Compound & Symmetry & Method & r²SCAN fraction of the positive part of CTE(300 K) compensated by modes with γi < 0 [%] & r2SCAN full-QHA average linear CTE at 300 K [ppm/K] \\
\hline
GeSi₇ & No. 215 & r²SCAN & 18 & 3.4 \\